Calculated properties

| formula | system | theory | remark | mean bond distance between the zinc atom and its first neighbours [Å] | off-site displacement of the zinc atom [Å] | avg. NN bond length of the replaced host atom (undoped) [Å] |
|---|---|---|---|---|---|---|
| GaP (F-43m) at a substitutional Zn doping level of 3.9×10²⁰ cm⁻³ (Ga-site dopant fraction x = 1.56%) | periodic array of neutral dopants, at the undoped r2SCAN lattice, site symmetry -43m | DFT (r2SCAN) | not checked against measurements | 2.347 | 0.00 | 2.361 |